Computed values

[PBEsol on HSE06 geometries] corundum (Al2O3), Ge–vacancy complex (Ge_Al–V_Al), charge +1, spin 3/2, about C3 symmetry, nucleus: Al with 6 O at 1.84 to 1.99 Å, 1.87 Å from the atom with the most spin, mean of 3 alike (remark: a state with opposed spins is lower; the ground state is unsure): e²qQ/h of ²⁷Al = -1.77 MHz, net unpaired spin inside the atomic Voronoi polyhedron = -0.003 electrons